Calculated properties

## amorphous In-Ga oxide (In:Ga = 2:1), O atom (bonded to 3 Ga at 1.86 to 2.07 Å), defect-free, quenched sample 5
HSE06 on r2SCAN geometries results
remark: such values missed their lab check; a learned potential made the glass
quadrupole coupling C_Q of ¹⁷O: -4.27 MHz

## IrSi in Pnma, Clᵢ diffusion, slowest direction, parallel to [100]
RPBE + harmonic transition-state theory on rescaled r2SCAN geometries and vibrations results
remark: not checked against measurements; the small cell strains the interstitial, raising its energy; the small cell strains the saddle, raising its energy; most of the impurity would be trapped at vacancies, so a measured diffusivity would be lower
log10 of the diffusivity in m²/s (100 °C): -22.5
log10 of the diffusivity in m²/s (400 °C): -15.5
log10 of the diffusivity in m²/s (800 °C): -12.3
activation energy of diffusion (Arrhenius slope at 400 °C): 1.16 eV
log10 of the diffusion prefactor D0 in m²/s (400 °C): -6.8

## bulk GaAs (F-43m) in which 1.56% of the gallium sites are occupied by thallium (impurity density 3.4×10²⁰ cm⁻³), periodically doped with neutral impurities, r2SCAN cell parameters from before doping, excluding SOC
LAK on r2SCAN geometries results
remark: not checked against measurements
shift of the valence band edge on doping (aligned at the host's cores): 0.022 eV
spectral weight kept by the valence band edge: 98 %
share of the valence band edge on Tl: 1.1 %
shift of the conduction band edge on doping (aligned at the host's cores): -0.008 eV
spectral weight kept by the conduction band edge: 100 %
share of the conduction band edge on Tl: 1.3 %

## HfO₂ in Pca2₁, defect pair of Ti replacing Hf and a H interstitial, charge -2, spin 1/2, about C1 symmetry, nucleus: O with 1 Ti at 2.12 Å and 3 Hf at 2.13 to 2.23 Å, 2.12 Å from the atom with the most spin
DFT-HSE06 results
remark: the electron may be partly the host's own
isotropic ¹⁷O hyperfine coupling a: 2.92 MHz
axial ¹⁷O hyperfine coupling b (A∥ = a + 2b): -1.80 MHz
quadrupole coupling eQVzz/h of ¹⁷O: -0.98 MHz
field-gradient asymmetry η: 0.61
net spin on the atom (in its Voronoi cell): 0.014 electrons

## thermal ALD of tungsten films on W(110) from WOCl₄, with CH₃OH as the second reactant, doses: 10 Pa for 2 s then 100 Pa for 10 s, with 5 s purges
a mean-field microkinetic model on r2SCAN+rVV10//rev-vdW-DF2 (worse than guessing on published processes) results
remark: this model missed its lab check; no growth of W, with solid WCl2 favoured; that may be false, as this functional puts deposition too far uphill
net W growth per cycle (300 °C): 0.00 atoms/nm²

## amorphous In-Ga-Zn-O (In:Ga:Zn = 1:3:6), O atom (neighbours Ga at 1.84 Å (which has 4 O), Ga at 1.90 Å (4 O), Zn at 2.00 Å (4 O); 2.46 Å from the defect) at an O vacancy with one H 2.4 Å away (charge 0; as H on metal; the missing O was bonded to 1 Ga and 2 Zn; the metals nearest to the vacant site are Zn at 1.6 Å, Ga at 1.8 Å, Ga at 2.7 Å, Zn at 2.9 Å and Zn at 3.4 Å)
LAK on r2SCAN geometries results
remark: a learned potential made the glass; this form is never the stable one in HSE06
net s spin on the atom (in its PAW sphere): 0.004 electrons
net p spin on the atom (in its PAW sphere): 0.040 electrons

## (001)-oriented Si with an otherwise H-saturated 2×1 surface reconstruction, reaction GeCl3* + H* → GeCl2* + HCl(g) (elimination from an adsorbed fragment; the group's Cl leaves with the other site's H) at the two atoms of one dimer (Si-GeCl3 and Si-H), A_cell = 2.36 nm²
HSE06-D3(BJ)//r2SCAN+rVV10 results
remark: its k-points omit Γ, so the gap may be too wide; the saddle may be that of another motion
computed gap of the thin slab with its surface states (at the transition state): 1.08 eV

## GaInZnO₄ in R3m, Pb replacing In, ordered host, defect charge +1, defect density 1E20/cm³, carrier scattering of phonons omitted, direction-averaged
r2SCAN + T-matrix and Boltzmann transport results
remark: this method missed its lab check on dopants that give free carriers; the defect's scattering is probably a little low; the real, disordered material conducts heat much less well
lattice thermal conductivity at 200 K: 34.5 W/(m K)
lattice thermal conductivity at 400 K: 15.3 W/(m K)
lattice thermal conductivity at 600 K: 9.77 W/(m K)

## α-cristobalite SiO₂(101) slab terminated by 4.9 single Si–OH groups per nm² of surface, etch step (*O)3SiCl + H2O(g) → (*O)2SiCl(OH) + *OH (H2O breaking the Si-O back bond), A_cell = 1.63 nm²
transition-state theory on HSE06-D3(BJ)//r2SCAN+rVV10 with a CCSD(T) cluster correction results
remark: r2SCAN+rVV10 missed its lab check on barriers; a higher saddle may lie on the way
log10 of the rate constant of crossing the barrier in s⁻¹ (from the adsorbed state, 25 °C): -20.6
log10 of the rate constant of crossing the barrier in s⁻¹ (from the adsorbed state, 250 °C): -6.4
log10 of the rate constant of crossing the barrier in s⁻¹ (from the adsorbed state, 600 °C): 1.2

## the gas-phase dissociation YPhCl2⁻ (rearranged) → YPhCl + Cl⁻
ωB97M-V//ωB97X-D3(BJ) results
remark: not checked against measurements
dissociation energy at 0 K: 2.99 eV

## decomposition of *HCOOH to *HCO and *OH on (CH₃)₃CN-modified Mo(321) ((CH₃)₃CN coverage 3.0 nm⁻²), slab cell with a surface area of 1.67 nm²
rev-vdW-DF2 results
remark: this method missed its lab check on clean surfaces' barriers; the layer rearranges into a lower form than its reference; the layer has a lower arrangement that the search missed; counts from the reactant's rearranged layer; the top may be too high, as its layer is in a higher form than the reactant's; the search may have missed a lower arrangement of the layer
activation barrier from the adsorbed reactant: 0.37 eV

## hexagonal GaN, defect pair of Be replacing Ga and Mn replacing Ga, charge -1, spin 2, about Cs symmetry, nucleus: Ga with 4 N at 1.94 to 1.97 Å, 3.1 Å from the atom with the most spin, mean of 2 alike
DD-PBE0 on HSE06 geometries results
remark: the isotropic part lacks core polarization
isotropic ⁶⁹Ga hyperfine coupling a: 22.2 MHz
axial ⁶⁹Ga hyperfine coupling b (A∥ = a + 2b): 1.06 MHz